Cr2AuSe4 in Fd-3m, spins tetrahedral / LDA / magnetic moment per atom: 0.0 μB/atom
MnH12TeO9 in R3, at 3 GPa / mBEEF / magnetic moment per atom: 0.2 μB/atom